First-principles data

* CaMgCu4 [No. 216]: r²SCAN mass per unit volume 5.70 g/cm^3, formation energy with respect to competing phases 0 meV per atom, cohesion energy 3.35 eV atom⁻¹, density of states at the Fermi level 0.55 per eV per atom
* CuSc2O4 [No. 11]: r²SCAN mass per unit volume 4.36 g/cm^3, formation energy with respect to competing phases 141 meV per atom, cohesion energy 6.16 eV atom⁻¹
* Mn5As2Te2 [No. 115]: r2SCAN+rVV10 mass per unit volume 5.25 g/cm^3, formation energy with respect to competing phases 22 meV per atom, cohesion energy 3.62 eV atom⁻¹
* Fe2Ti2O7 [No. 12]: r2SCAN+U mass per unit volume 4.61 g/cm^3, formation energy with respect to competing phases 38 meV per atom
* TeO2 [No. 60]: r2SCAN+D4 mass per unit volume 5.19 g/cm^3, formation energy with respect to competing phases 31 meV per atom [observed: TeO2 (paratellurite, P41212): density 5.9 g/cm³ (single crystal, 293 K)]
* K3TmSb2 [Ia-3]: r²SCAN mass per unit volume 3.75 g/cm^3, formation energy with respect to competing phases 43 meV per atom
* InAlTe2 [I4/mcm]: r2SCAN+rVV10 mass per unit volume 5.44 g/cm^3, formation energy with respect to competing phases -10 meV per atom, cohesion energy 3.30 eV atom⁻¹
* Al3C2N [No. 8]: r²SCAN mass per unit volume 2.97 g/cm^3, formation energy with respect to competing phases 90 meV per atom, cohesion energy 5.71 eV atom⁻¹
* FeScTaO5 [No. 36]: r2SCAN+U mass per unit volume 5.84 g/cm^3, formation energy with respect to competing phases 29 meV per atom
* CoSnF4 [No. 14]: r2SCAN+U+rVV10 mass per unit volume 5.08 g/cm^3, formation energy with respect to competing phases 9 meV per atom
* BaNi2SiO6 [No. 187]: r2SCAN+U mass per unit volume 4.98 g/cm^3, formation energy with respect to competing phases 48 meV per atom, density of states at the Fermi level 0.07 per eV per atom
* MgMn3CoNi3 [No. 166]: r²SCAN mass per unit volume 7.11 g/cm^3, formation energy with respect to competing phases 33 meV per atom, cohesion energy 3.98 eV atom⁻¹, density of states at the Fermi level 0.18 per eV per atom
* Ti8VMo3Al4 [Pmm2]: r²SCAN mass per unit volume 5.40 g/cm^3, formation energy with respect to competing phases -5 meV per atom, cohesion energy 4.93 eV atom⁻¹, density of states at the Fermi level 0.73 per eV per atom
* Be2SnF8 [No. 55]: r²SCAN mass per unit volume 3.53 g/cm^3, formation energy with respect to competing phases 2 meV per atom, cohesion energy 4.73 eV atom⁻¹
* K2RuNb3O11 [No. 1]: r²SCAN mass per unit volume 5.01 g/cm^3, formation energy with respect to competing phases 42 meV per atom, cohesion energy 5.85 eV atom⁻¹
* MoPt3P5 [No. 29]: r2SCAN+rVV10 mass per unit volume 9.88 g/cm^3, formation energy with respect to competing phases 148 meV per atom, cohesion energy 5.26 eV atom⁻¹, density of states at the Fermi level 0.19 per eV per atom
* La4BeAl2SiO12 [I4/mmm]: HSE06 mass per unit volume 6.67 g/cm^3, formation energy with respect to competing phases 113 meV per atom
* CuSiO [Cmcm]: r²SCAN mass per unit volume 4.22 g/cm^3, formation energy with respect to competing phases 352 meV per atom, cohesion energy 4.99 eV atom⁻¹, density of states at the Fermi level 0.12 per eV per atom
* FeS [I-4m2]: r²SCAN mass per unit volume 3.87 g/cm^3, cohesion energy 4.31 eV atom⁻¹ [observed: FeS (NiAs type, P63/mmc): cohesive energy 4.14 eV per atom; FeS (troilite, P-62c): density 4.7 g/cm³]
* MnRh3Sb4 [No. 10]: r2SCAN+rVV10 mass per unit volume 8.90 g/cm^3, formation energy with respect to competing phases 64 meV per atom, density of states at the Fermi level 0.25 per eV per atom
* WNi3P4 [No. 11]: r2SCAN+rVV10 mass per unit volume 7.81 g/cm^3, formation energy with respect to competing phases 73 meV per atom, cohesion energy 5.10 eV atom⁻¹, density of states at the Fermi level 0.45 per eV per atom
* V3PdSb3 [No. 15]: r2SCAN+rVV10 mass per unit volume 7.71 g/cm^3, cohesion energy 4.24 eV atom⁻¹, density of states at the Fermi level 0.529 per eV per atom
* PdCu2Sb2 [No. 11]: r2SCAN+rVV10 mass per unit volume 8.93 g/cm^3, formation energy with respect to competing phases 70 meV per atom, cohesion energy 3.80 eV atom⁻¹, density of states at the Fermi level 0.33 per eV per atom
* GdV [No. 63]: r²SCAN mass per unit volume 7.13 g/cm^3, formation energy with respect to competing phases 57 meV per atom, cohesion energy 4.29 eV atom⁻¹, density of states at the Fermi level 1.00 per eV per atom